Simulation summary

DFT-PBEsol run on CaSc2AlO in P4/mmm finished: resistivity times mean free path, ρλ (in the basal plane) = 17.78 10⁻¹⁶ Ω m², resistivity times mean free path, ρλ (along c) = 29.54 10⁻¹⁶ Ω m², Poisson's ratio (Hill average) = 0.209, longitudinal speed of sound in a polycrystal = 7.337 km/s, transverse speed of sound in a polycrystal = 4.448 km/s, elastic Debye temperature = 559.8 K
DFT (r2SCAN) run on rhombohedral BHfNNb in R3m, using the HfNbCN cell parameters finished: resistivity times mean free path, ρλ (in the basal plane) = 9.886 10⁻¹⁶ Ω m², resistivity times mean free path, ρλ (along c) = 10.73 10⁻¹⁶ Ω m²
DFT-PBEsol run on BaCu2InSn in I-4m2 finished: resistivity times mean free path, ρλ (in the basal plane) = 10.59 10⁻¹⁶ Ω m², resistivity times mean free path, ρλ (along c) = 23.59 10⁻¹⁶ Ω m², Poisson's ratio (Hill average) = 0.287, longitudinal speed of sound in a polycrystal = 3.693 km/s, transverse speed of sound in a polycrystal = 2.020 km/s, elastic Debye temperature = 236.6 K
DFT (r2SCAN) run on tetragonal Y-Hf-Zn compound YHfZn2 in P4/mmm finished: resistivity times mean free path, ρλ (in the basal plane) = 13.44 10⁻¹⁶ Ω m², resistivity times mean free path, ρλ (along c) = 53.71 10⁻¹⁶ Ω m²
DFT (r2SCAN) run on tetragonal Zr-Zn-Ag compound ZrZnAg2 in I-4m2 finished: resistivity times mean free path, ρλ (in the basal plane) = 17.21 10⁻¹⁶ Ω m², resistivity times mean free path, ρλ (along c) = 17.47 10⁻¹⁶ Ω m²
DFT (r2SCAN) run on hexagonal Ta-Al compound TaAl in P-6m2 finished: resistivity times mean free path, ρλ (in the basal plane) = 8.890 10⁻¹⁶ Ω m², resistivity times mean free path, ρλ (along c) = 27.21 10⁻¹⁶ Ω m²
DFT (r2SCAN) run on tetragonal Ni-Cu compound NiCu3 in P4/mmm finished: resistivity times mean free path, ρλ (in the basal plane) = 6.600 10⁻¹⁶ Ω m², resistivity times mean free path, ρλ (along c) = 8.408 10⁻¹⁶ Ω m², energy relative to the I4/mmm structure = 0.24 meV/atom
DFT (r2SCAN) run on ZnSc2Zr in P4/mmm finished: resistivity times mean free path, ρλ (in the basal plane) = 11.44 10⁻¹⁶ Ω m², resistivity times mean free path, ρλ (along c) = 23.55 10⁻¹⁶ Ω m²
DFT (r2SCAN) run on trigonal scandium titanium nitride (ScTiN) in P3m1, using the ScZrN cell parameters finished: resistivity times mean free path, ρλ (in the basal plane) = 13.37 10⁻¹⁶ Ω m², resistivity times mean free path, ρλ (along c) = 19.48 10⁻¹⁶ Ω m²
DFT (r2SCAN) run on rhombohedral tantalum palladium sulfide (TaPdS2) in R-3m, using the VPdS2 cell parameters finished: resistivity times mean free path, ρλ (in the basal plane) = 16.25 10⁻¹⁶ Ω m², resistivity times mean free path, ρλ (along c) = 45.41 10⁻¹⁶ Ω m²
DFT-PBEsol run on trigonal Ba-Sr-In compound Ba2SrIn2 in P-3m1 finished: resistivity times mean free path, ρλ (in the basal plane) = 42.10 10⁻¹⁶ Ω m², resistivity times mean free path, ρλ (along c) = 43.44 10⁻¹⁶ Ω m², Poisson's ratio (Hill average) = 0.312, longitudinal speed of sound in a polycrystal = 2.433 km/s, transverse speed of sound in a polycrystal = 1.272 km/s, elastic Debye temperature = 123.3 K
DFT (r2SCAN) run on cubic Au (gold) in Fm-3m, ε_[111] = +1.5%, uniaxial finished: resistivity times mean free path, ρλ (in the basal plane) = 8.460 10⁻¹⁶ Ω m², resistivity times mean free path, ρλ (along c) = 8.553 10⁻¹⁶ Ω m²
DFT (r2SCAN) run on BaGaSi in P-6m2, on the lattice of BaCuSi finished: resistivity times mean free path, ρλ (in the basal plane) = 17.12 10⁻¹⁶ Ω m², resistivity times mean free path, ρλ (along c) = 52.13 10⁻¹⁶ Ω m²
DFT (r2SCAN) run on RhCu2 in P-3m1 finished: resistivity times mean free path, ρλ (in the basal plane) = 6.655 10⁻¹⁶ Ω m², resistivity times mean free path, ρλ (along c) = 7.977 10⁻¹⁶ Ω m²
DFT (r2SCAN) run on tetragonal strontium zinc phosphide (SrZn2P) in I-4m2 finished: resistivity times mean free path, ρλ (in the basal plane) = 19.33 10⁻¹⁶ Ω m², resistivity times mean free path, ρλ (along c) = 27.43 10⁻¹⁶ Ω m²
DFT (r2SCAN) run on rhombohedral SbSc2Te in R-3m finished: resistivity times mean free path, ρλ (in the basal plane) = 16.05 10⁻¹⁶ Ω m², resistivity times mean free path, ρλ (along c) = 19.26 10⁻¹⁶ Ω m²